DFT results

Q: What does PBE0@PBE give for the orthorhombic Cs3BrI2(1 0 0) surface (Cmmm) (d_slab = 12.6 Å)?
A: The calculated E_g is 5.04 eV.

Q: What does HSE03 give for monoclinic Ga5AlPN2As3 (Pm) (remark: doubtful: it includes the strain energy of another functional's geometry)?
A: The Ga5AlP3As3–Ga5AlN3As3 mixing energy (Pm endmembers as reference) is 68.85 meV per atom.

Q: What does PBE+D3(BJ) give for tellurium-site iodine (I_{Te}) in trigonal PtSTe (P3m1) (1-in-9 replacement)?
A: The DOS within ~0.4 eV of E_F is 0.317 states/eV per atom.

Q: What does MACE-MPA-0 (machine-learned potential) give for monoclinic YScAl4N6 (Cm)?
A: The incompressibility is 192 GPa.

Q: What does HSE06@PBE give for a two-dimensional crystal of monoclinic SnPtSSe3 (Pm) (2-layer slab) (remark: doubtful)?
A: The ionisation energy is 5.99 eV.

Q: What does PBE give for a neutral silicon self-interstitial (Si_{i}) in monoclinic GeSi4 (Cm) (cell size N_atoms = 30)?
A: The max. displacement of host atoms is 0.142 Å.

Task: estimate the PBEsol result for the (11-20) surface of CuGaSSe (P3m1) (7.7 Å film).
Answer: calculated E_g 0.71 eV
As measured, bulk CuGaSSe (I-42d) has an optical gap of 1.92 eV (temperature not clearly stated, probably 77 K, absorption).

Task: estimate the PBE result for cubic Ti2VPt (Fm-3m).
Answer: DOS within ~0.4 eV of E_F 0.911 states/eV per atom, spin polarization around the Fermi energy -38.75 % and maximum local spin moment 0.899 μB